Simulation summary

## chalcopyrite copper gallium diselenide
mBJ results
calculated minimum direct energy gap: 1.018 eV
experimental value: band gap 1.68 eV (chalcopyrite)